Crystal	Space group	System	Functional	Remark	Result
atomic H on the (110) facet of RhAl terminated by both Al and Rh, precovered with 3.0 AlCl per square nanometre	-	1.01 nm² cell	RPBE//rev-vdW-DF2	the same calculation in rev-vdW-DF2 missed its lab check on clean surfaces; the search may have missed a lower arrangement of the layer	formation energy w.r.t. H₂ gas -0.28 eV; ΔE_ads relative to the clean surface (positive = weaker adsorption) 0.08 eV
freestanding anatase-phase (I41/amd) TiO₂ nanosheet with (110) faces and 12 cation layers	-	with 3 H2O taken up on each face per 25 Å² cell	HSE06 on r2SCAN+rVV10 geometries	the same calculation in r2SCAN+rVV10 missed its lab check	surface formation energy (mean of both faces, relative to the crystal and free H2O at 0 K) -0.54 J m⁻²; E_ads per H₂O on the clean slab (negative if exothermic) -0.938 eV
Ti(CH₃C(CH₃)O) bound to the mixed Si–Ti termination of Ti₅Si₃(0001)	-	-	optB88-vdW//rev-vdW-DF2	the same calculation in rev-vdW-DF2 missed its lab check	formation energy ΔEf with respect to solid titanium and gaseous CH₄, H₂O and H₂ 0.06 eV
gaseous RhCl(PF3)2	-	10 Pa in 100 Pa of N2	ωB97M-V//PBE0-D3(BJ)	not checked against measurements	common logarithm of the equilibrium monomer content at 100 °C, as a fraction of formula units -10.0
GaN (101̄0) surface, NH₂:Ga = 1:1 and H:N = 1:1 in the top layer, NH₂ on Ga and H on N	-	reaction NH2* + N2H4 → NHNH2* + NH3 (surface group's replacement), 0.99 nm² cell	RPBE//r2SCAN+rVV10	not checked against measurements	E_ads before reaction (negative = bound) 0.02 eV; reaction energy from separated reactants to separated products 0.14 eV; reaction energy at the most stable site found, from separated reactants to separated products -0.01 eV; energy of reaction from isolated reactants to adsorbed products, before any product desorbs 0.15 eV; desorption energy of the gaseous product -0.01 eV
hexafluoroacetylacetone (enol) adsorbed on fluorinated monoclinic ZrO2(-111), with 18.0 F per nm²	-	coverage 0.75 per nm², intact	r2SCAN+rVV10	the surface is metastable, as it has a lower form; a bond of the surface opens	surface deformation energy 1.24 eV; adsorbate preparation energy 0.86 eV; interaction energy (E_int) of the distorted fragments, adsorbate and surface -3.19 eV; nonlocal correlation contribution to the adsorption energy (dispersion) -0.29 eV
amorphous Ga-Zn-O with Ga:Zn = 5:1	-	Ga atom (bonded to 4 O; 3.19 Å from the defect) at an O vacancy (charge +2; the missing O was bonded to 3 Ga; nearest metals Ga at 1.8 Å, Ga at 1.9 Å, Ga at 2.6 Å, Ga at 3.2 Å and Ga at 3.3 Å)	HSE06 on r2SCAN geometries	such values missed their lab check; a learned potential made the glass; includes a lasting rearrangement of the glass	quadrupole interaction constant C_Q of the ⁷¹Ga nucleus 15.1 MHz
ScAl	Pm3̄m, no. 221	isolated 0.72 nm thick (110) slab, 3 atomic layers, 300 K, current along [1-10]	PBEsol on rescaled r2SCAN geometries	not checked against measurements	width-normalized ballistic conductance 5.36 G₀/nm; ballistic conductance normalised to cross-sectional area 0.585 ×10¹⁵ S/m²; area-normalized ballistic conductance relative to bulk 1.53; electrical conductivity normalized to the bulk value for the same constant relaxation time 1.03
short-circuited Mo(110)/ZrO₂(001)/Mo(110) capacitor with a polar Pca2_1 film	-	8 cation planes thick, bcc Mo strained to fit the film, abrupt single-domain model, polarization counted from cubic fluorite, with 1 O added for each outermost cation at its top interface, polarized away from the top interface, at the interface that the polarization points away from	r2SCAN+rVV10	not checked against measurements	areal density of O(film)–Mo(electrode) contacts 36.3 per nm²; length of the shortest contact between oxygen in the film and molybdenum in the electrode 1.97 Å; average length of interfacial contacts between O atoms of the film and Mo atoms of the electrode 2.13 Å; areal density of Zr(film)–Mo(electrode) contacts 18.8 per nm²; length of the shortest contact between zirconium in the film and molybdenum in the electrode 3.11 Å; average length of interfacial contacts between Zr atoms of the film and Mo atoms of the electrode 3.54 Å
outward diffusion of O at the Si/Ti-terminated C54-TiSi2(131) surface	-	axes a < b < c, the most weakly bound atom of an adsorbed layer of 9.5 O atoms/nm² (7 per cell), with the others left on the surface, from its most stable site 2.15 to 4.3 Å deep to that up to 2.15 Å deep	r2SCAN+rVV10 on rescaled rev-vdW-DF2 geometries	not checked against measurements; a lower route may have been missed; not the effective barrier, as the route passes a lower minimum that would trap the atom	saddle-point energy relative to the initial site, ZPE not included 0.42 eV
Mo(110)-(2×1)-O with O in threefold hollows at half-monolayer coverage	-	band of the antisymmetric Mo-N stretch of NH2 bonded to two Mo (one mode per cell) at the reacting site after the step NH3 → NH2* + H* (NH3 dissociates at a bond to H), 1.1 nm² cell	r2SCAN+rVV10	the product may have lower forms	average length of the stretching bonds 2.170 Å; Cartesian interatomic force constant along the bond 7.3 eV/Å²
wurtzite Al0.75Sc0.25N with Si on 6.25% of the cation sites and compensating vacancies on 2.08% of the cation sites	-	(0001) film at -3% biaxial strain, one quasi-random Al32Sc12Si3N48 cell, uniform polarization reversal through the layered hexagonal structure	HSE06 on r2SCAN+rVV10 geometries	-	computed E_gap (at the transition state) 3.29 eV
PdSi	Pnma	free-standing 0.52 nm thick (010) film, 3 atomic layers, 300 K, current along [001]	PBEsol on rescaled r2SCAN geometries	not checked against measurements	conductance per unit width in the ballistic limit (Fermi energy shifted by -0.2 eV) 2.63 G₀/nm; conductance per unit width in the ballistic limit (Fermi energy shifted by -0.1 eV) 2.97 G₀/nm; conductance per unit width in the ballistic limit (Fermi energy shifted by +0.1 eV) 3.90 G₀/nm; conductance per unit width in the ballistic limit (Fermi energy shifted by +0.2 eV) 3.78 G₀/nm
amorphous In-Ga-Zn oxide (In:Ga:Zn = 5:1:6)	-	Zn atom (bonded to 4 O; 3.69 Å from the defect) at an O vacancy (charge 0; the missing O was bonded to 1 In and 3 Zn; nearest metals In at 1.8 Å, Zn at 1.9 Å, Zn at 2.1 Å, Zn at 2.7 Å and Zn at 3.7 Å)	r²SCAN	such values missed their lab check; a learned potential made the glass	C_Q(⁶⁷Zn) -22.0 MHz; quadrupolar asymmetry parameter ηQ 0.15
amorphous Ga-Zn-O with Ga:Zn = 1:2	-	O atom (bonded to 4 Zn; 3.58 Å from the defect) at an O vacancy with one H 2.6 Å away (charge -1; as H on metal; the missing O was bonded to 4 Zn; the metals nearest to the vacant site are Zn at 1.5 Å, Zn at 1.6 Å, Zn at 1.8 Å, Zn at 2.1 Å and Zn at 3.5 Å)	r²SCAN	such values missed their lab check; a learned potential made the glass; metals trap two of the electrons, and in HSE06 such forms are almost never as stable as charge +1	¹⁷O quadrupole coupling constant (C_Q) 2.92 MHz; quadrupolar asymmetry parameter ηQ 0.37
β-Si₃N₄(0001) with NH₂ and NH coverages of 6.0 and 6.0 nm⁻²	-	band of the antisymmetric C-H stretch of CH3 bonded to O (4 modes per cell) at the reacting site after the step N-H* + SiPh(OMe)3 → N-SiPh(OMe)2* + MeOH, 1.5 nm² cell	GGA-PBEsol	not checked against measurements; the product may have lower forms; rough, from few k-points	infrared band strength per cell, summed over the two in-plane axes 95 km/mol
amorphous phase of In-Ga-Zn-O with 1:3:6 cation stoichiometry	-	Ga atom (bonded to 5 O; 2.12 Å from the defect) at an O vacancy (charge 0; the missing O was bonded to 1 Ga and 3 Zn; nearest metals Zn at 1.7 Å, Zn at 1.7 Å, Zn at 1.9 Å, Ga at 2.1 Å and Ga at 3.3 Å)	r²SCAN	not checked against measurements; a learned potential made the glass; with the core hole its sign may differ	initial-state Ga 1s core-level binding energy shift relative to the Ga average in the defect-free film 0.11 eV; defect-induced initial-state shift in the Ga 1s binding energy of the same atom 0.04 eV
gaseous SiMe2F	-	name: fluorodimethylsilicon	G0W0@ωB97X-D3(BJ)//ωB97X-D3(BJ)	not checked against measurements	binding energy of the occupied level numbered 1 from the HOMO, degenerate sets counted once 8.2 eV; binding energy of the occupied level numbered 2 from the HOMO, degenerate sets counted once 11.3 eV; binding energy of the occupied level numbered 3 from the HOMO, degenerate sets counted once 11.6 eV; binding energy of the occupied level numbered 4 from the HOMO, degenerate sets counted once 13.8 eV; binding energy of the occupied level numbered 5 from the HOMO, degenerate sets counted once 14.1 eV; binding energy of the occupied level numbered 6 from the HOMO, degenerate sets counted once 14.2 eV
alpha-quartz silicon(IV) oxide	P3₂21, no. 154	Hf–B complex (Hf_Si–B_Si), in its lowest form at each charge	DD-r2SCAN	the supercell may bias an open shell's anisotropy; not checked against measurements	formation energy sensitivity to equibiaxial tensile strain in the (001) plane for the defect with charge 0, ∂E_form/∂ε -31 meV/%; minimum ∂E_form/∂ε over orientations, uniaxial tension along [100] with lateral relaxation, charge state 0 -47 meV/%; highest slope of formation energy vs. tensile strain among defect orientations, uniaxial stress along [100], charge 0 43 meV/%
a-InGaZnO (In:Ga:Zn = 1:1:4) with one O atom replaced by Cl	-	Fermi level at the conduction band minimum, against ½Cl2 and ½O2	HISS	a learned potential made the glass; not checked against measurements	formation energy standard deviation among defect sites, charge +1 0.81 eV
gaseous PMe2(NHMe)	-	name: dimethyl(methylamino)phosphine	binary-encounter-Bethe (BEB) theory on Hartree-Fock orbitals with an ωB97M-V threshold	this method missed its lab check	maximum total electron ionization cross section σ_max 14.5 Å²
beta-gallium sesquioxide	-	Hg substituting for Ga (Hg_Ga), charge +1, spin 1, on the Ga site with 6 O at a mean 2.00 Å, about Cs symmetry, nucleus: Ga with 6 O at 1.91 to 2.13 Å, 3.19 Å from the atom with the most spin, mean of 2 alike	DD-PBE0 on HSE06 geometries	the isotropic part lacks core polarization	Fermi contact term for ⁶⁹Ga -18.1 MHz; anisotropic part (A∥ − a_iso)/2 of the ⁶⁹Ga hyperfine interaction -0.09 MHz
dissociation of adsorbed SiI₂ into adsorbed SiI and I on Mo/Si-terminated tetragonal MoSi₂(110)	-	-	harmonic transition-state theory on rev-vdW-DF2	this method missed its lab check on barriers; the saddle has no imaginary mode on a rigid slab	log10 k_fwd (s⁻¹) at 200 °C 12.2; log10 k_fwd (s⁻¹) at 300 °C 12.2; log10 k_fwd (s⁻¹) at 400 °C 12.2; log10 of the reverse rate coefficient in s⁻¹ per surface site at 300 °C, for unit coverages of the reacting species 10.4; log10 of the reaction probability per incident gas molecule at 300 °C 0.0
hydroxylated α-Al₂O₃ (0001) with a bridging OH density of 15.3 nm⁻²	-	reaction O-H* + Si(NMe2)4 → O-Si(NMe2)3* + HNMe2 (first ligand exchange), 1.37 nm² cell	r2SCAN+rVV10	this method missed its lab check on barriers	energy barrier relative to the adsorbed reactants 2.60 eV; E(TS) − E(separated reactants) 1.71 eV; reverse activation energy relative to the adsorbed products 2.73 eV; overall activation energy (maximum energy increase from any state to any later state, including desorption) 2.60 eV